Calculated properties

formula, case, method, remark, result
gaseous InH(NMe2), name: (dimethylamido)hydridoindium, G0W0@ωB97X-D3(BJ)//ωB97X-D3(BJ), not checked against measurements, "binding energy of occupied level 13, counted from the highest, with levels of like energy grouped 19.7 eV; binding energy of occupied level 14, counted from the highest, with levels of like energy grouped 22.6 eV; binding energy of occupied level 15, counted from the highest, with levels of like energy grouped 24.2 eV; binding energy of occupied level 16, counted from the highest, with levels of like energy grouped 27.1 eV"
gaseous Ru(C4H6)(CO)3, name: (butadiene)tricarbonylruthenium, G0W0@ωB97X-D3(BJ)//ωB97X-D3(BJ), not checked against measurements, "binding energy of occupied level 13, counted from the highest, with levels of like energy grouped 17.2 eV; binding energy of occupied level 14, counted from the highest, with levels of like energy grouped 18.0 eV; binding energy of occupied level 15, counted from the highest, with levels of like energy grouped 18.8 eV; binding energy of occupied level 16, counted from the highest, with levels of like energy grouped 20.9 eV; binding energy of occupied level 17, counted from the highest, with levels of like energy grouped 23.0 eV; binding energy of occupied level 18, counted from the highest, with levels of like energy grouped 25.9 eV"
gaseous MoCpH2, name: (cyclopentadienyl)dihydridomolybdenum, G0W0@ωB97X-D3(BJ)//ωB97X-D3(BJ), not checked against measurements, "binding energy of occupied level 13, counted from the highest, with levels of like energy grouped 18.3 eV; binding energy of occupied level 14, counted from the highest, with levels of like energy grouped 18.7 eV; binding energy of occupied level 15, counted from the highest, with levels of like energy grouped 23.3 eV; binding energy of occupied level 16, counted from the highest, with levels of like energy grouped 27.7 eV"
gaseous ZrCl4(C2H4), name: tetrachloro(ethylene)zirconium, G0W0@ωB97X-D3(BJ)//ωB97X-D3(BJ), not checked against measurements, "binding energy of occupied level 13, counted from the highest, with levels of like energy grouped 24.8 eV; binding energy of occupied level 14, counted from the highest, with levels of like energy grouped 25.1 eV; binding energy of occupied level 15, counted from the highest, with levels of like energy grouped 38.8 eV"